First-principles data

Calculations on C40 CrSi2 (P6222) (+1.5% biaxial strain in the (0001) plane) with LC-ωPBE yield a theoretical lowest direct band-gap energy E_dir of 6.100 eV. When unstrained CrSi2 (P6222) is measured, the smallest direct gap is 0.67 eV (optical absorption).